Calculated properties

Task: estimate the r2SCAN result for cubic Al$_2$Hf$_6$N (space group Fm-3m, no. 225).
Answer: interband ε2 (0.5 eV) 57, interband ε2 (0.75 eV) 44, interband ε2 (1 eV) 48, interband ε2 (1.25 eV) 39, interband ε2 (1.5 eV) 27 and interband ε2 (2 eV) 17

Q: What does r2SCAN give for orthorhombic Al$_3$PdRu$_2$ (space group Cmmm, no. 65)?
A: The colour CIELAB (L*) is 75, the colour CIELAB (a*) is 2, the colour CIELAB (b*) is 2 and the colour CIELAB (C*) is 3.

Q: What does r2SCAN+rVV10 give for monoclinic AuAgTe$_2$Se$_2$ (space group P2/c, no. 13)?
A: The mean Bader basin volume (Ag) is 21.1 Å³, the mean Bader basin volume (Au) is 22.7 Å³, the mean Bader basin volume (Te) is 29.2 Å³ and the mean Bader basin volume (Se) is 26.3 Å³.

Task: estimate the r2SCAN result for CaMg4Cu2 (space group P42/mnm).
Answer: mean Bader basin volume (Ca) 16.2 Å³, mean Bader basin volume (Mg) 10.2 Å³ and mean Bader basin volume (Cu) 44.7 Å³

Q: What does r2SCAN+U+rVV10 give for monoclinic TiUBr$_6$ (space group C2/m, no. 12)?
A: The sizes of spin moments (with spin-orbit coupling, U) is 2.02 μB and the sizes of spin moments (with spin-orbit coupling, Ti) is 1.43 μB.

Q: What does r2SCAN give for orthorhombic ZrHf (space group Pmma, no. 51)?
A: The electrons per atom (filled shells, Hf 5d) is 3.0, the band centre from the Fermi level (filled shells, Hf 5d) is -1.67 eV, the electrons per atom (filled shells, Zr 4d) is 3.1 and the band centre from the Fermi level (filled shells, Zr 4d) is -1.66 eV.

Q: What does r2SCAN give for orthorhombic MgBaSi (space group Pnma, no. 62)?
A: The quadrupole coupling size (Mg) is 3.52 MHz, the highest NQR line (Mg) is 1.02 MHz, the field gradient Vzz (Si) is 2.05 ×10²¹ V/m² and the field gradient's asymmetry (Si) is 0.80.

Task: estimate the r2SCAN+U shifted to the HSE06 gap result for Ca4MnFe3Si10O30 (space group P1).
Answer: refractive index at long wavelengths 1.74, electronic permittivity 3.04, refractive index at 589 nm 1.78, birefringence at long wavelengths 0.059, birefringence at 589 nm 0.081 and onset of direct absorption at 1 per μm 2.82 eV

Task: estimate the r2SCAN+U result for trigonal PuRhBaO$_6$ (space group P-31c, no. 163).
Answer: calculated band gap 0.77 eV

Task: estimate the r2SCAN+U result for cubic InFe$_3$Sr$_4$O$_{12}$ (space group Im-3m, no. 229).
Answer: field gradient Vzz (In) 0.00 ×10²¹ V/m²

Task: estimate the r2SCAN result for BaPdCu2 (space group R3m).
Answer: bulk modulus 57 GPa

Task: estimate the HSE06 result for Ba2LaInSe4 (space group P2/m).
Answer: calculated band gap 0.52 eV

Task: estimate the r2SCAN+rVV10 result for C7H4N2O2Se (space group P21).
Answer: gap slope with pressure -177 meV/GPa, calculated gap slope with log volume 2.45 eV, calculated least direct gap slope with log volume 2.45 eV and hydrostatic bulk modulus 13.9 GPa

Task: estimate the r2SCAN result for rhombohedral Zn$_3$Rh$_4$Mg (space group R-3m, no. 166).
Answer: colour CIELAB (L*) 74, colour CIELAB (a*) 2, colour CIELAB (b*) -5 and colour CIELAB (C*) 5

Q: What does r2SCAN give for Li2Au4AlSn (space group R-3m)?
A: The interband ε2 (3 eV) is 7.7 and the interband ε2 (5 eV) is 3.9.

Task: estimate the r2SCAN result for Ag4Cu2F9 (space group C2/c).
Answer: volume 14.0 Å³/atom